DFT results

[PET-OMat-S (machine-learned potential)] PbHgSeTe [Pmm2]: enthalpy of formation = -0.22 eV atom⁻¹
[DFT-HSE06] Be3HgZn3Te7 [R3m]: enthalpy of formation = -0.46 eV atom⁻¹
[DFT-HSE06] lutetium aluminum hydride LuAlH6 [R-3m] (remark: doubtful: it includes the strain energy of another functional's geometry): enthalpy of formation = -0.27 eV atom⁻¹
[HSE06+D3(BJ)] Mo3TiS6Te2 [P3m1] (remark: doubtful: it includes the strain energy of another functional's geometry): enthalpy of formation = -0.90 eV atom⁻¹
[SCAN+rVV10] C6H14Cl4CoAs2 [P21/c] (remark: doubtful: it includes the strain energy of another functional's geometry): enthalpy of formation = -0.29 eV atom⁻¹
[DFT (LDA)] Nb2Rh2In intermetallic [I4/mmm]: enthalpy of formation = -0.35 eV atom⁻¹
[SCAN] Ni5Al6 [Immm] (remark: doubtful: it includes the strain energy of another functional's geometry): enthalpy of formation = -0.73 eV atom⁻¹
[MACE-MPA-0 (machine-learned potential)] barium gold bismuth sulfide BaAuBiS3 [P21/m]: enthalpy of formation = -0.84 eV atom⁻¹
[DFT-PBEsol] RuCo4NiGa2 intermetallic [R-3m]: enthalpy of formation = -0.06 eV atom⁻¹
[DFT (LDA)] ScYSe3 [P21/m] (remark: doubtful: it includes the strain energy of another functional's geometry): enthalpy of formation = -1.78 eV atom⁻¹
[DFT-r2SCAN] lanthanum gold oxide LaAuO2 [P2/c]: enthalpy of formation = -2.39 eV atom⁻¹
[PET-OMat-S+D3(BJ) (machine-learned potential)] CISb [Pmmn] (remark: doubtful: it relaxed to a cell whose proportions differ from the given one's by over 8%): enthalpy of formation = 1.29 eV atom⁻¹